Calculated properties

Crystal, Case, Method, Remark, Result
holes self-trapped as a peroxide in the +2 charge state in amorphous indium zinc oxide (In:Zn atomic ratio 2:1), "on atoms near (within a few Å of) an O site of the highest valence state, which started with Zn bonds of 1.89, 1.90, 1.94 and 2.02 Å", HISS, "a learned potential made the glass; not checked against measurements, and a related check on crystals missed; a single hole may be bound too weakly; one site in one model; includes a lasting rearrangement of the glass; a lower form of another sort isn't counted", effective correlation energy U -1.16 eV
gaseous IrF4⁺, "triplet, cation of: iridium tetrafluoride", ωB97X-D3(BJ), a ground state's spin is unsure, Hirshfeld charge on Ir 1.00 e; q_Hirshfeld per F atom 0.00 e; Hirshfeld atomic spin population of iridium 1.35; Hirshfeld spin density on each fluorine atom 0.16
pristine TiN (100) facet, "Si atom (bonded to N and 3 C) of intact adsorbed SiMe3(NMe2), adsorption density 0.86 nm⁻²", r2SCAN ΔSCF on r2SCAN+rVV10 geometries, not checked against measurements; the hole is probably overscreened in this small cell, "core-level Si 2p3/2 binding-energy shift (relative to Si bonded to N and 3 C in gaseous SiMe3(NMe2), after adding the adsorbate-free surface's work function) -0.57 eV; final-state (screening) part of the Si 2p3/2 shift (relative to Si bonded to N and 3 C in gaseous SiMe3(NMe2), after adding the adsorbate-free surface's work function) -1.68 eV"
"Sn single atom + V_S(top) + V_S(bottom), same column, in free-standing 1H-MoS2 monolayer", -, r2SCAN+rVV10, this method missed its lab check, "binding energy at the most stable site, relative to the free atom (positive = bound) 3.10 eV; energy change on moving one Sn atom from the bulk to its most stable site 0.29 eV; energy of the lowest-energy site referenced to the adatom on the pristine sheet -1.91 eV"